We ran r2SCAN meta-GGA on LuTiGe [I4/mmm, tetragonal] and found that its enthalpy of formation is -0.77 eV/atom.
When MnGa [Pmma, orthorhombic] is calculated with r2SCAN meta-GGA, the enthalpy of formation is -0.18 eV/atom.
We ran HSE06 hybrid DFT on Lu3GaO6 [R-3, rhombohedral] and found that its enthalpy of formation is -3.23 eV/atom.
When Ni3Al6Si [Fmm2, orthorhombic] is calculated with r2SCAN meta-GGA, the enthalpy of formation is -0.46 eV/atom.
When TlInSe2 [Cmc21, orthorhombic] is calculated with rev-vdW-DF2, the enthalpy of formation is -0.47 eV/atom.
When ZrOS [Pnma, orthorhombic] is calculated with DFT (PBE), the enthalpy of formation is -2.38 eV/atom.
We ran r2SCAN meta-GGA on Th3NiIr2 [Cmcm] (no spin) and found that its enthalpy of formation is -0.86 eV/atom.
When Tl4CuOF4 [P4/nmm, tetragonal] is calculated with r2SCAN meta-GGA, the enthalpy of formation is -1.60 eV/atom.
We ran r²SCAN+rVV10 on Tl2AuSbSe4 [I-42m] and found that its enthalpy of formation is -0.20 eV/atom.
We ran DFT (PBE) on YTaVB6 [P6mm, hexagonal] and found that its enthalpy of formation is -0.71 eV/atom.
When PbAl2O4 [Cm, monoclinic] is calculated with DFT (PBE), the enthalpy of formation is -2.43 eV/atom.
When Ba4B2ON4 [C2/m] is calculated with r2SCAN meta-GGA, the enthalpy of formation is -1.40 eV/atom.
Experiment gives BaSn3 (P63/mmc) a formation enthalpy of -194.6 kJ/mol. We ran r2SCAN meta-GGA on BaSn3 [R-3m] and found that its enthalpy of formation is -0.46 eV/atom.
We ran r2SCAN meta-GGA on Pt6Sb [P4/mmm, tetragonal] and found that its enthalpy of formation is -0.14 eV/atom.
We ran r²SCAN+rVV10 on cubic CsFeO2 and found that its enthalpy of formation is -1.81 eV/atom.
We ran HSE06 hybrid DFT on K2ZrF6 [I4/mmm, tetragonal] and found that its enthalpy of formation is -3.52 eV/atom.